First-principles data

According to hybrid DFT (HSE06), KNaGdScS4 [P21/c] has a theoretical electronic band gap of 2.99 eV.
At the hybrid DFT (HSE06) level, nickel palladium oxide (NiPd3O8) [C2/m] shows a theoretical minimum vertical gap between the valence and conduction bands of 1.34 eV.
According to r2SCAN+rVV10, Ca3YSe3I [Pm-3m] has a reflectance contrast between polarisations at 555 nm of 0 points.
At the DFT (r2SCAN) level, the (120) face of barium oxide (BaO3) [Aea2] (remark: may be polar) shows a surface energy per unit area of 0.66 J m-2.
At the DFT (r2SCAN) level, zirconium titanium boride (Zr2TiB6) [Pbam] shows a net magnetization of 0.00 μB/atom.
According to DFT (r2SCAN), Be2ZnPo3 [Fdd2] has a bulk modulus B0 of 48 GPa.
At the strained cells' stresses (r2SCAN) level, copper gold tantalum telluride (CuAu2TaTe4) [P31] shows an AMSET input longitudinal modulus of 56 GPa.
According to DFT (r2SCAN), the (110) face of manganese titanium germanide (Mn2TiGe) [Fm-3m] has a work function Φ of 4.18 eV.
At the DFT (r2SCAN) level, Cd4BeS5 [I-4] shows a theoretical electronic band gap of 2.04 eV.
At the DFT (r2SCAN) level, magnesium silver boride (Mg2AgB3) [P-3m1] shows a crystal density of 4.46 g/cm³, a signed distance to the hull of all other phases (positive above) of 38 meV atom⁻¹, an atomization energy per atom of 4.29 eV atom⁻¹ and a density of states at the Fermi level of 0.20 per eV per atom.
At the DFT (r2SCAN) level, indium gallium sulfide (In3GaS4) [P21/m] shows a r2SCAN-calculated ε_inf of 8.11.
At the r2SCAN+rVV10 level, GaAs [P42/mnm] shows a crystal density of 5.06 g/cm³, a signed distance to the hull of all other phases (positive above) of 94 meV atom⁻¹ and an atomization energy per atom of 3.39 eV atom⁻¹. Measurements on GaAs (ZnS type, F-43m) find a cohesive energy of 146 kcal/mol (atomization enthalpy at 298 K, thermochemical cycle). Measurements on GaAs (zincblende, F-43m) find a density of 5.32 g/cm³ (300 K).
At the r2SCAN+rVV10 level, CsSb2I7 [Fmm2] shows a lowest optic-mode frequency ω_opt,min of 23 1/cm, a highest optical phonon frequency for q → 0 including the nonanalytic term of 193 1/cm and a frequency of Cs vibrating in phase with its periodic images of 38 1/cm.
According to DFT (r2SCAN), rubidium potassium arsenide (RbKAs) [R-3m] has a crystal density of 3.05 g/cm³, a signed distance to the hull of all other phases (positive above) of 39 meV atom⁻¹ and an atomization energy per atom of 1.95 eV atom⁻¹.
At the hybrid DFT (HSE06) level, TlYTe2 [R-3m] shows a theoretical minimum vertical gap between the valence and conduction bands of 1.92 eV and a theoretical Eg (with SOC) of 0.90 eV.
At the DFT (r2SCAN) level, CuBS2 [P-4m2] shows a shear elastic modulus of 68 GPa and an E-modulus of 171 GPa.
According to Boltzmann equation in r2SCAN, scandium rhodium oxide (ScRh3O6) [R3] (temperature: 300, grain: 2) has a κl,avg (300 K, phonon BTE, r2SCAN) of 28.58 W/(m·K), a smallest principal value of the lattice thermal conductivity tensor at 300 K from the Boltzmann transport equation with r²SCAN of 27.87 W/(m·K), a ratio of maximum to minimum directional lattice thermal conductivity at 300 K from the Boltzmann transport equation with the r2SCAN functional of 1.08, a mean relative phonon linewidth at 300 K (BTE, r2SCAN) of 0.70 %, an off-diagonal share of the lattice thermal conductivity at 300 K from r2SCAN Boltzmann transport of 0.55 % and a r2SCAN-BTE mean phonon thermal conductivity κph at 300 K with 2 nm grains of 1.60 W/(m·K).
According to DFT (r2SCAN), a baddeleyite TiO2(11-1) slab has an ionization potential of 7.37 eV. As measured, TiO2 (anatase, I41/amd) has an ionisation energy of 7.3 eV (valence band maximum relative to vacuum).
At the DFT (r2SCAN) level, the (110) face of iron nitride (FeN) [F-43m] shows a surface energy per unit area of 1.71 J m-2.
According to Boltzmann equation in PET-OMat, on a structure that the potential relaxed and DFT didn't, NiSnO3 [R-3] (temperature: 300) has a κC/(κP + κC) at 300 K (phonon BTE, ML potential) of 2.25 %, a four-phonon scattering rate normalized to the total rate for heat-carrying phonons at 300 K (BTE with MLP force constants) of 4.1 %, a mean free path above which phonons carry half of the heat at 300 K (Boltzmann transport, machine-learned potential) of 71.7 nm, a κL along a at 300 K (MLIP, BTE) of 10.83 W/(m·K), a BTE-calculated LTC along the b axis at 300 K using a machine-learning force field (MLFF) of 10.83 W/(m·K) and a lattice thermal conductivity along the c axis at 300 K (BTE, MLIP) of 11.25 W/(m·K).
At the r2SCAN+rVV10 level, copper beryllium nitride (CuBe4N3) [R-3m] shows a shear elastic modulus of 132 GPa and an E-modulus of 325 GPa.
According to DFT (r2SCAN), TiTaRu4AlSi [P4/mmm] (temperature: 300) has a Γ_4ph/Γ_total of heat-carrying phonons at 300 K (r2SCAN, BTE) of 3.5 % and a cutoff MFP giving half of the total lattice thermal conductivity at 300 K by the BTE with the r2SCAN meta-GGA of 40.0 nm.
According to DFT (r2SCAN), titanium indium carbide (Ti2InC) [R-3m] (spin-orbit: if heavy) has a ρph(300 K) along the best-conducting direction (r2SCAN, SOC-corrected where applicable) of 10.52 μΩ·cm, a resistivity anisotropy ρ_max/ρ_min (r2SCAN, with any spin-orbit correction) of 3.73, a phonon-limited resistivity at 77 K from the Ziman formula (r2SCAN, including any spin-orbit correction) of 1.27 μΩ·cm, a temperature coefficient of the phonon-limited resistivity at 300 K (r2SCAN, with any spin-orbit correction) of 0.429 % per K, a Drude momentum relaxation time of electrons at 300 K in r2SCAN, with any spin-orbit coupling correction included of 25.9 fs and an intraband plasma energy at the r2SCAN level of 3.68 eV.
At the DFT (r2SCAN) level, hafnium titanium oxide (HfTi2O) [Cmmm] shows a bulk modulus B0 of 161 GPa.